| Compound | Symmetry | Case | Functional | Theoretical band gap E_g [eV] |
|---|---|---|---|---|
| Co1 Ir1 Ta1 | P6₃/mmc | (10-10) facet, 11.0 Å film | PBEsol | 0.00 |
| Ba2 F6 Mg1 | - | (100) thin film, about 8 Å thick (on the ordered crystal's own axes), with Cl for the outermost F | HISS | 7.00 |
| Ca2NbN3 | C2/c | (110) surface, 10.8 Å film | TPSS | 1.23 |
| In1 La8 Mg2 | C2/m | (001) facet, 15.2 Å film | HSE06 | 0.00 |
| C3 Ta3 W1 | R3m | (11-20) facet, 7.7 Å film | HISS | 0.00 |
| Cu3 Rh1 | I4/mmm | (100) facet, 5.5 Å film | HSE06 | 0.00 |
| Ag4 Cu2 Ni3 | Cm | - | PBEsol | 0.00 |
| Fe2GeO5 | Cmcm | (010) surface, 9.8 Å film | r²SCAN+rVV10 | 0.00 |
| F1 O4 Rb3 | I4/mmm | (100) facet, 10.1 Å film | HSE12s | 0.00 |
| YAuAgIn | F-43m | - | HSE06 | 0.00 |
| Co1 Hf1 Rh1 Sc1 | F-43m | (110) facet, 11.2 Å film | HISS | 0.00 |
| Rb2NaIrCl6 | P-3m1 | - | HSEsol | 3.64 |
| Cu2 Pt1 Rh1 | R3m | (11-20) facet, 5.3 Å film | PBEsol | 0.00 |
| Cd1 In2 La2 Mg2 Zn1 | P-4m2 | - | HSE06 | 0.00 |
| Cd2 Mg1 Se1 Te2 | P1 | - | HSE06 | 1.98 |
| Ba2IrAuGe | P4/nmm | (110) surface, 4.3 Å film | HSE06 | 0.00 |